Calculated properties

1. vaporization of solid HfCl4 according to 2 HfCl4(s) → Hf2Cl8(g), chain structure, P2/c, Z = 2 (primitive cell): r²SCAN+rVV10//rev-vdW-DF2 (remark: the same calculation in rev-vdW-DF2 missed its lab check on differences between like compounds) E_sub (no ZPE or thermal corrections) 179.5 kJ/mol, heat of sublimation at 298 K 174.6 kJ/mol
2. (111) surface of cubic bixbyite In2O3, initially clean, following adsorption of 0.6 HF nm⁻², 1.78 nm² surface cell: RPBE//r²SCAN+rVV10 E_vac(modified) − E_vac(unmodified), each relative to the potential deep in the slab -0.11 eV